Task: estimate the HSE06 at r2SCAN's lattice result for the As-Cl pair (As(Si)–Cl(C)) in 4H-SiC (4H polytype, charge state +2, point group Cs).
Answer: mean Cl–Si distance (defect Cl to 3 Si neighbours) 2.242 Å